Computed values

| crystal | case | functional | remark | activation barrier [eV] | reverse barrier (from the adsorbed products) [eV] |
|---|---|---|---|---|---|
| (101)-oriented alpha-cristobalite SiO$_2$ with a silanol number of 4.9 OH/nm2 (all single silanols) | reaction O-W(NtBu)2(NMe2)* → O-WH(NtBu)2* + MeN=CH2 (β-hydride elimination; following O-H* + W(NtBu)2(NMe2)2 → O-W(NtBu)2(NMe2)* + HNMe2; the grafted W is bonded to one O of the surface), 1.63 nm² cell | RPBE//r²SCAN+rVV10 | not checked against measurements | 2.45 | 0.68 |